Computed values

r2SCAN run on Ga₂SbBi (P4̄m2) finished: unit-cell parameter a = 4.420 Å, unit-cell parameter c = 6.229 Å
r2SCAN run on AlV₃Nb₂ (P6₃/mmc), manganese incorporated on the niobium sublattice, sublattice concentration 1/12 finished: unit-cell parameter a = 4.907 Å, unit-cell parameter c = 8.696 Å, average distance from the dopant site to its 16 nearest neighbors = 2.988 Å, relative change in volume per atom = -0.438 %
PBEsol run on IrFeTi₂ (P4/mmm) finished: unit-cell parameter a = 2.982 Å, unit-cell parameter c = 6.109 Å, ρ = 10.51 g/cm³, average distance from each atom to its closest neighbor = 2.576 Å, minimum atomic pair distance r_min = 2.546 Å
r2SCAN run on β-NaFeO2-type MgSiN₂, gold incorporated on the silicon sublattice, 6.25% Au substitution finished: unit-cell parameter a = 5.324 Å, b = 6.471 Å, unit-cell parameter c = 5.020 Å, average distance from the dopant site to its 4 nearest neighbors = 2.089 Å, relative change in volume per atom = 1.978 %
r2SCAN run on Cu₂Co₂NbTa (Cm) finished: unit-cell parameter a = 8.289 Å, b = 4.786 Å, unit-cell parameter c = 8.311 Å
r2SCAN+D3(BJ) run on SnTaHf₂S₈ (P3m1), titanium incorporated on the hafnium sublattice (site 2 of 2), sublattice concentration 1/8 finished: unit-cell parameter a = 3.559 Å, unit-cell parameter c = 23.54 Å, average distance from the dopant site to its 6 nearest neighbors = 2.450 Å, relative change in volume per atom = -0.971 %
r2SCAN run on Cu₃Pt (Pm3̄m), cadmium incorporated on the platinum sublattice, sublattice concentration 1/8 finished: unit-cell parameter a = 3.694 Å, average distance from the dopant site to its 12 nearest neighbors = 2.644 Å, relative change in volume per atom = 0.893 %
r2SCAN run on Al₆PtNi₃Ru₂ (P4/mmm), iron incorporated on the ruthenium sublattice, sublattice concentration 1/8 finished: unit-cell parameter a = 2.999 Å, unit-cell parameter c = 16.93 Å, average distance from the dopant site to its 14 nearest neighbors = 2.687 Å, relative change in volume per atom = -0.601 %
r2SCAN run on Nb₆TaTi (Amm2) finished: unit-cell parameter a = 4.612 Å, b = 6.628 Å, unit-cell parameter c = 9.370 Å
r2SCAN run on WV₈ (I4/mmm), chromium incorporated on the vanadium sublattice (14-fold site), sublattice concentration 1/24 finished: unit-cell parameter a = 8.998 Å, unit-cell parameter c = 2.995 Å, average distance from the dopant site to its 14 nearest neighbors = 2.740 Å, relative change in volume per atom = -0.561 %
r2SCAN+D3(BJ) run on MoWNbS₆ (P3m1), vanadium incorporated on the niobium sublattice, sublattice concentration 1/4 finished: unit-cell parameter a = 3.213 Å, unit-cell parameter c = 18.27 Å, average distance from the dopant site to its 6 nearest neighbors = 2.387 Å, relative change in volume per atom = -0.554 %
r2SCAN run on CdZn5O6 (C222), N substituting for O (next to 1 Cd and 3 Zn), 1 in 12 finished: unit-cell parameter a = 4.628 Å, b = 13.89 Å, unit-cell parameter c = 4.653 Å, average distance from the dopant site to its 4 nearest neighbors = 2.019 Å, relative change in volume per atom = 0.156 %
r2SCAN run on Ga₈P₂As₅Sb (Pm), aluminum incorporated on the gallium sublattice (site 5 of 8), sublattice concentration 1/16 finished: unit-cell parameter a = 6.930 Å, b = 3.999 Å, unit-cell parameter c = 13.18 Å, average distance from the dopant site to its 4 nearest neighbors = 2.451 Å, relative change in volume per atom = 0.053 %
r2SCAN+D3(BJ) run on HfZr2SSe5 (P3m1), Cl substituting for Se (site 3 of 5), 1 in 20 finished: unit-cell parameter a = 3.742 Å, unit-cell parameter c = 18.38 Å, average distance from the dopant site to its 3 nearest neighbors = 2.669 Å, relative change in volume per atom = -0.719 %
r2SCAN+rVV10 run on Sb₂Se₂Te (R3̄m), niobium incorporated on the antimony sublattice, sublattice concentration 1/14 finished: unit-cell parameter a = 4.110 Å, unit-cell parameter c = 29.49 Å, average distance from the dopant site to its 6 nearest neighbors = 2.782 Å, relative change in volume per atom = -1.229 %
r2SCAN run on SnGe₄S₂Te₃ (R3m) finished: unit-cell parameter a = 4.083 Å, unit-cell parameter c = 54.22 Å, ρ = 5.448 g/cm³, average distance from each atom to its closest neighbor = 2.735 Å, minimum atomic pair distance r_min = 2.596 Å